Computed values

monoclinic ordered Sc0.25Al0.75N in Pm by GGA-PBE -> theoretical band gap 3.5 eV
CoAgAl2 in P4/mmm by GGA-PBEsol (remark: without LO-TO splitting) -> highest phonon wavenumber at q = 0 (without LO–TO splitting) 354 1/cm